DFT results

DFT-PBE gives RuNiAl2 in Pmn21 a computed band gap Eg of 0.00 eV.